Relaxed structures from a DFT study of SiH2I2 adsorbed on Si-terminated HfSi(210) (axes b < c < a)

They can include metastable forms and reference structures, such as a clean host or a free molecule. Learned potentials proposed many of the starting structures, and made any amorphous part.

A slab (H2Hf24I2Si25), relaxed in rev-vdW-DF2 with the first 20 atoms held:
53
Lattice="11.48 0 0 -4.7718 9.3161 0 0 0 22.5" pbc="T T F"
Si 0.788 1.233 6
Si 4.815 4.577 6
Si -1.598 5.891 6
Si 2.429 9.235 6
Hf 9.566 1.217 6.156
Hf 3.223 2.393 6.156
Hf 7.18 5.875 6.156
Hf 0.837 7.051 6.156
Hf 6.514 2.595 6.669
Hf 0.172 3.771 6.669
Hf 4.129 7.253 6.669
Hf -2.214 8.428 6.669
Si 4.923 0.411 6.825
Si 8.95 3.754 6.825
Si 2.537 5.069 6.825
Si 6.564 8.412 6.825
Si 2.329 3.303 8.543
Si 7.395 4.618 8.543
Si -0.057 7.961 8.543
Si 5.009 9.276 8.543
Hf 0.738 1.112 8.746
Hf 2.305 9.275 8.742
Hf 4.695 4.611 8.755
Hf -1.65 5.782 8.762
Hf 4.033 1.346 9.225
Hf 9.183 2.485 9.23
Hf 1.643 6.004 9.235
Hf 6.806 7.136 9.228
Si 0.074 3.776 9.345
Si 6.466 2.519 9.415
Si 4.074 7.184 9.353
Si -2.311 8.438 9.415
Hf 2.266 3.363 11.179
Hf 7.376 4.563 11.175
Hf -0.129 8.012 11.187
Hf 5.007 9.194 11.206
Si -0.135 2.119 11.291
Si 4.977 3.323 11.349
Si 2.573 7.972 11.299
Si -2.523 6.759 11.359
Hf -0.78 4.774 11.622
Hf 4.358 5.895 11.625
Hf 1.546 0.105 11.859
Hf 6.777 1.217 11.861
Si 3.982 1.238 12
Si 9.073 2.642 11.97
Si 6.657 7.15 12.002
Si 1.617 5.883 12.059
Si 9.821 0.26 13.879
I 6.847 0.859 14.639
H 9.975 1.544 14.64
I 1.341 0.149 14.666
H 4.871 8.49 14.91
